According to DFT (r2SCAN), an O atom (bonded to 2 In and 1 Ga; 3.34 Å from the defect) at interstitial H (charge -1; as H on metal; nearest metals In at 1.8 Å, In at 2.5 Å, In at 2.9 Å, Zn at 3.3 Å and Zn at 3.5 Å) in a-In–Ga–Zn–O with cation ratio In:Ga:Zn = 4:1:1 (remark: such values missed their lab check; a learned potential made the glass; usually not the lowest form at this charge; includes a lasting rearrangement of the glass; the sign means little, as η is near 1) has a C_Q (e²qQ/h) of ¹⁷O of -2.68 MHz and an asymmetry parameter of the nuclear quadrupole interaction of 0.91.

At the HSE06 on r2SCAN geometries level, an O atom (bonded to 1 In and 2 Ga; 2.88 Å from the defect) at interstitial H (charge -1; as H on metal; nearest metals In at 1.8 Å, Ga at 2.1 Å, Ga at 3.1 Å, Ga at 3.4 Å and Ga at 3.7 Å) in amorphous InGaO_x (In/Ga = 1/2) (remark: such values missed their lab check; a learned potential made the glass; usually not the lowest form at this charge) shows a C_Q (e²qQ/h) of ¹⁷O of 5.67 MHz.

At the HSE06 on r2SCAN geometries level, an O atom (bonded to 2 In and 2 Ga at 1.82 to 2.22 Å) in amorphous InGaO_x (In/Ga = 2/1) (quenched structure 2, no defects) (remark: such values missed their lab check; a learned potential made the glass) shows a C_Q (e²qQ/h) of ¹⁷O of -2.63 MHz.

According to DFT (r2SCAN), an O atom (bonded to 2 In, 1 Ga and 1 Zn; 4.00 Å from the defect) at interstitial H (charge +1; as a hydroxyl; nearest metals In at 2.5 Å, Zn at 2.6 Å, In at 2.8 Å, In at 2.8 Å and Zn at 2.8 Å) in a-In–Ga–Zn–O with cation ratio In:Ga:Zn = 3:1:1 (remark: such values missed their lab check; a learned potential made the glass; includes a lasting rearrangement of the glass) has a C_Q (e²qQ/h) of ¹⁷O of 2.37 MHz and an asymmetry parameter of the nuclear quadrupole interaction of 0.49.